Calculated properties

At the HSE06 ΔSCF on r2SCAN+rVV10 geometries level, a C atom (bonded to 3 H and C; one of 2 alike) of intact adsorbed iPrOH on (0001) face of wurtzite-structure ZnO after hydroxylation, carrying 5.6 OH bridges per nm² (0.92 nm⁻² coverage) (remark: the slab has an unscreened polarization field; the slab's own field lowers the top's lines by roughly 0.2 eV against the substrate's; at best metastable, as a reacted form is lower; a bond of the surface opens) shows a C 1s core ionization energy (relative to the vacuum level of the surface with no adsorbate, calibrated using one experimental peak) of 288.87 eV.
At the r2SCAN ΔSCF on r2SCAN+rVV10 geometries level, a C atom (in C2H6In; bonded to 3 H and In; one of 2 alike) of reacted InMe3 (split into C2H6In (on O) and CH3 (on Ge)) on Ge(100)-(2×1) slab with one OH at the same end of every dimer in a row and one H at the opposite end (0.78 nm⁻² coverage) (remark: its lab check passed, but had no case like this; other products may be lower) shows a C 1s core ionization energy (relative to the vacuum level of the surface with no adsorbate, calibrated using one experimental peak) of 288.49 eV.
At the HSE06 ΔSCF on r2SCAN+rVV10 geometries level, a C atom (in C5HF6O2; bonded to O and 2 C; one of 2 alike) of reacted hexafluoroacetylacetone (enol) (split into C5HF6O2 (on Y) and H (on O)) on hydroxylated cubic bixbyite Y2O3(111) (3.1 bridging OH/nm²) (0.52 nm⁻² coverage) (remark: its lab check passed, but had no case like this; other products may be lower; less sure, as electrons probably drifted into a level that the hole pulls down) shows a C 1s core ionization energy (relative to the vacuum level of the surface with no adsorbate, calibrated using one experimental peak) of 292.16 eV.
According to r2SCAN ΔSCF on r2SCAN+rVV10 geometries, a C atom (in C7H11NZr; bonded to H, 2 C and Zr; one of 5 alike) of the adsorbed product of the step O-H* + O-Zr(C5H5)(NMe2)2* → (O)2Zr(C5H5)(NMe2)* + HNMe2 (earlier: ZrCp(NMe2)3 binds at O-H and loses NMe2 as HNMe2) on hydroxylated (0001) surface of hexagonal La2O3 with 10.0 OH groups per nm² (0.83 nm⁻² coverage) (remark: its lab check passed, but had no case like this; one of several forms of this termination; the surface is metastable, as it has a lower form; the product may have lower forms; a little less sure, as it converged slowly) has a C 1s core ionization energy (relative to the vacuum level of the surface with no adsorbate, calibrated using one experimental peak) of 288.17 eV.
According to PBEsol ΔSCF on r2SCAN+rVV10 geometries, a C atom (bonded to H, 2 C and Ir, and to Ir of the surface) of intact adsorbed (1,5-cyclooctadiene)(ethylcyclopentadienyl)iridium on Ir(111)-(2×2) with 0.25 ML of O in fcc sites (0.98 nm⁻² coverage) (remark: its lab check passed, but had no case like this) has a C 1s binding energy (referenced to the Fermi level, calibrated to one measured line) of 284.95 eV.
At the HSE06 ΔSCF on r2SCAN+rVV10 geometries level, a C atom (in a molecule with no bond to the surface; bonded to 2 H and 2 C) of intact adsorbed (3-aminopropyl)triethoxysilane on (0001)-oriented α-Al2O3 with its surface hydroxylated to 15.3 bridging OH per nm² (0.73 nm⁻² coverage) (remark: its lab check passed, but had no case like this) shows a C 1s core ionization energy (relative to the vacuum level of the surface with no adsorbate, calibrated using one experimental peak) of 290.05 eV.
According to HSE06 ΔSCF on r2SCAN+rVV10 geometries, a C atom (in C9H21O3Ti; bonded to H, O and 2 C; one of 3 alike) of the adsorbed product of the step Ti(OiPr)4 → Ti(OiPr)3* + OiPr* on clean (-111)-oriented monoclinic HfO2 surface (0.76 nm⁻² coverage) (remark: its lab check passed, but had no case like this; the product may have lower forms) has a C 1s core ionization energy (relative to the vacuum level of the surface with no adsorbate, calibrated using one experimental peak) of 291.85 eV.
At the r2SCAN ΔSCF on r2SCAN+rVV10 geometries level, a C atom (bonded to 3 H and N; one of 9 alike) of intact adsorbed Ta(NMe2)5 on bare W(110) (coverage 0.88 per nm²) (remark: its lab check passed, but had no case like this; partly dissociated, with a bond stretched by over 18%; at best metastable, as a reacted form is lower) shows a C 1s binding energy (referenced to the Fermi level, calibrated to one measured line) of 285.22 eV.
According to PBEsol ΔSCF on r2SCAN+rVV10 geometries, a C atom (in C2H5; bonded to 2 H and C, and to Si of the surface) of reacted GaEt3 (split into C4H10Ga (on Ge) and C2H5 (on Si)) on bare Si0.5Ge0.5(100), with buckled dimers (p(2×2)) (coverage 0.82 per nm²) (remark: its lab check passed, but had no case like this; one random arrangement of the alloy; other products may be lower) has a C 1s core ionization energy (relative to the vacuum level of the surface with no adsorbate, calibrated using one experimental peak) of 288.88 eV.
At the r2SCAN ΔSCF on r2SCAN+rVV10 geometries level, a C atom (in a molecule with no bond to the surface; bonded to H, 2 C and Ru; one of 8 alike) of intact adsorbed Ru(EtCp)2 on β-Si3N4(0001) with 6.0 NH2 and 6.0 NH per nm² (coverage 0.67 per nm²) (remark: its lab check passed, but had no case like this) shows a C 1s core ionization energy (relative to the vacuum level of the surface with no adsorbate, calibrated using one experimental peak) of 289.02 eV.
At the RPBE ΔSCF on r2SCAN+rVV10 geometries level, a C atom (bonded to O and Co, and to 3 Mo of the surface; one of 2 alike) of intact adsorbed Co(CO)3(NO) on adsorbate-free Mo (110) facet (0.89 nm⁻² coverage) (remark: its lab check passed, but had no case like this) shows a C 1s binding energy (referenced to the Fermi level, calibrated to one measured line) of 284.78 eV.
At the r2SCAN ΔSCF on r2SCAN+rVV10 geometries level, a C atom (in C2H6Ga; bonded to 3 H and C) of the adsorbed product of the step O-GaEt2* → O-GaHEt* + CH2=CH2 (earlier: GaEt3 binds at O-H and loses Et as C2H6) on (101) face of alpha-cristobalite SiO2 carrying 4.9 hydroxyls per square nanometre as single silanols (0.61 nm⁻² coverage) (remark: its lab check passed, but had no case like this; the product may have lower forms) shows a C 1s core ionization energy (relative to the vacuum level of the surface with no adsorbate, calibrated using one experimental peak) of 289.91 eV.
According to PBEsol ΔSCF on r2SCAN+rVV10 geometries, a C atom (in C2H5; bonded to 2 H and C, and to Zr of the surface; C-C 1.52 Å, C-surface Zr 2.27 Å) of the adsorbed product of the step ZnEt* → Zn* + Et* (earlier: ZnEt2 dissociates at its bond to Et) on clean (-111)-oriented monoclinic ZrO2 surface (0.75 nm⁻² coverage) (remark: its lab check passed, but had no case like this; the product may have lower forms) has a C 1s core ionization energy (relative to the vacuum level of the surface with no adsorbate, calibrated using one experimental peak) of 287.74 eV.
At the PBEsol ΔSCF on r2SCAN+rVV10 geometries level, a C atom (bonded to H and 2 C; one of 2 alike) of intact adsorbed pyridine on unterminated 4H-SiC(11-20) surface (0.93 nm⁻² coverage) shows a C 1s core ionization energy (relative to the vacuum level of the surface with no adsorbate, calibrated using one experimental peak) of 289.31 eV and a carbon 1s core-electron binding energy shift (ΔCEBE) from the same level in the substrate of 1.21 eV.
According to PBEsol ΔSCF on r2SCAN+rVV10 geometries, a C atom (in C7H12NOZr; bonded to 3 H and N; one of 2 alike) of the adsorbed product of the step O-Zr(C5H5)(NMe2)2* + H2O → O-Zr(C5H5)(NMe2)(OH)* + HNMe2 (earlier: ZrCp(NMe2)3 binds at O-H and loses NMe2 as HNMe2) on am-InGaZnO4 with a surface OH concentration of 6.9 per nm² (0.86 nm⁻² coverage) (remark: its lab check passed, but had no case like this; one small patch, and a learned potential made the glass; the surface is metastable, as it has a lower form; the product may have lower forms) has a C 1s core ionization energy (relative to the vacuum level of the surface with no adsorbate, calibrated using one experimental peak) of 290.21 eV.
According to HSE06 ΔSCF on r2SCAN+rVV10 geometries, a C atom (bonded to H and 2 C; one of 6 alike) of intact adsorbed MgCp2 on clean anatase TiO2(101) (0.86 nm⁻² coverage) (remark: its lab check passed, but had no case like this; partly dissociated, with a bond stretched by over 18%) has a C 1s core ionization energy (relative to the vacuum level of the surface with no adsorbate, calibrated using one experimental peak) of 288.83 eV.